HLE17 predicts that HgPbSSe in P2/m has an electron band mass of 0.36 m₀. r²SCAN predicts that Li4SnPbI8 in P-1 has an electron band mass of 0.31 m₀. r2SCAN+D3(BJ)-ATM gives a sheet of ZrF4 in Ccce (1 layer) an electron band mass of 2.53 m₀. PBEsol gives Be2In4SiGeN8 in Amm2 an electron band mass of 0.16 m₀. r2SCAN+D3(BJ) predicts that Y2CI2 in R-3m has an electron band mass of 0.50 m₀. SOGGA gives Li8Te3SeO16 in P2 an electron band mass of 0.73 m₀. PBEsol+D3 predicts that an ultrathin sheet of 2H-SnS2 (1 ML) has an electron band mass of 0.35 m₀. r2SCAN+rVV10 predicts that CoRhTe2Br2 in Pm (remark: doubtful) has an electron band mass of 0.55 m₀. PBEsol predicts that BaCuAgO2 in C2/c has an electron band mass of 0.39 m₀. r²SCAN gives NbNaK2Se4 in I-42m an electron band mass of 0.87 m₀. rVV10 gives SnKFBr2 in P21/m an electron band mass of 0.52 m₀. rVV10 predicts that an ultrathin sheet of SiBiTe3 in P-31m (2 monolayers) has an electron band mass of 0.11 m₀. PBEsol gives Li6Sn2SiF18 in P3 an electron band mass of 0.97 m₀. PBEsol predicts that In2TlRbCl4 in P2/m (remark: doubtful) has an electron band mass of 0.38 m₀. PBEsol predicts that AlGaBaTe4 in P4/nbm has an electron band mass of 0.24 m₀. HSE06 gives ordered In0.8Ga0.2P0.8As0.2 in I-4m2 an electron band mass of 0.08 m₀. r²SCAN gives AuCu3Ba2P8 in C2 an electron band mass of 0.29 m₀. HISS predicts that an ultrathin sheet of SnTiHfS6 in Cm (1 ML) has an electron band mass of 0.49 m₀. r²SCAN gives PdHf2S6 in P-1 (remark: doubtful) an electron band mass of 0.75 m₀. HSE06 predicts that C3Sn3Si2 in Cm has an electron band mass of 0.31 m₀. r2SCAN+D3(BJ) predicts that PuBr3-type NdBr3 (remark: doubtful: differences from other cells or methods may come from unequal k-meshes, smearings or other settings) has an electron band mass of 4.69 m₀. PBEsol predicts that VNa2KO4 in I-42m has an electron band mass of 2.20 m₀. PBEsol+U predicts that V2SrO6 in C2/m (remark: doubtful) has an electron band mass of 2.08 m₀. r2SCAN-L predicts that Ga4InBP6 in Cm has an electron band mass of 0.22 m₀. PBEsol gives BiAgBaS3 in P21/m an electron band mass of 0.37 m₀. r2SCAN+D3(BJ)-ATM gives SnPt2O6 in C2/m (remark: doubtful) an electron band mass of 0.99 m₀. r2SCAN+D3(BJ) predicts that K2MgGeS4 in C2 has an electron band mass of 1.28 m₀. MVS predicts that Tl2MgSiTe4 in I-42m has an electron band mass of 0.52 m₀. r²SCAN gives ZnRb2AsH in P21/m an electron band mass of 0.40 m₀. MN12-L predicts that ordered Rb0.5K0.5CuH2 in F-43m has an electron band mass of 0.26 m₀. r²SCAN predicts that Al2SSe2 in Imm2 has an electron band mass of 0.38 m₀. r2SCAN+rVV10 gives an ultrathin sheet of Mo2HfO8 in P-3m1 (2 monolayers) an electron band mass of 0.69 m₀.